{"formula": "Li-Au-Sn compound LiAu2Sn", "sg": "Fm-3m", "xc": "mBEEF", "remark": "doubtful", "mean Fermi velocity ⟨vF⟩ [10⁵ m/s]": 11.45}
{"formula": "RuTiAl", "sg": "I4mm", "xc": "rev-vdW-DF2", "theoretical electronic band gap [eV]": 0.00}
{"formula": "Ca4TeSIBr", "sg": "P2/m", "xc": "optPBE-vdW", "D(E) averaged from about 0.4 eV below to about 0.4 eV above EF [states/eV per atom]": 0.527, "mixing energy relative to Ca4TeSI2 and Ca4TeSBr2 in the P2/m structure [meV per atom]": 20.31}
{"formula": "Hf2Zr2CN3", "sg": "P4mm", "xc": "optB88-vdW", "D(E) averaged from about 0.2 eV below to about 0.2 eV above EF [states/eV per atom]": 0.299}